Calculated properties

transition state for diffusion of S into the Al-terminated γ-TiAl(110) surface, indices of the four-atom cell, 1.5 S atoms/nm², between its most stable site on the surface and that up to 2.15 Å deep / rev-vdW-DF2 (remark: the saddle leads to a state with a displaced host atom) / height h of S above the top atoms of the bare surface -0.60 angstrom / d$_{min}$(S–Ti) 2.22 angstrom / d$_{min}$(S–Al) 2.46 angstrom / net Bader charge of S -1.52 e
Si$_2$CN$_4$ (silicon carbodiimide nitride) in Aea2, Li replacing Si (LiSi), μ_Li = -1.95 eV and μ_Si = -2.98 eV, referenced to the elements / r²SCAN with HSE06 band edges (remark: the host itself is unstable; the chemical potentials are unsure; an unsure finite-size correction; not checked against measurements) / E$_f$(q = -3, E$_F$ = E$_{VBM}$) 12.63 eV
β-Ga2O3 in C2/m, vanadium (V, which isn't a vacancy) on Ga's site, in its lowest form at each charge / hybrid DFT (HSE06) (remark: the supercell may bias an open shell's anisotropy; not checked against measurements) / minimum principal component of the elastic dipole tensor for q = 0 (positive = expansive) 1.3 eV / intermediate eigenvalue of the elastic dipole tensor in charge state 0 (positive for lattice expansion) 1.9 eV / highest principal component of the elastic dipole tensor, P$_{max}$ (charge state 0, positive for expansion of the host) 2.2 eV
I-doped InGaZnO$_4$ (R3m, 2.78% of O sites substituted, 1.4×10²¹ cm⁻³), Ga and Zn each in their own layers, supercell of neutral dopants, dopant site with 1 Ga and 3 Zn nearest neighbors, lattice constants from undoped r2SCAN, SOC not included / LAK on r²SCAN geometries (remark: not checked against measurements) / ε$_F$ − ε$_c$ 1.302 eV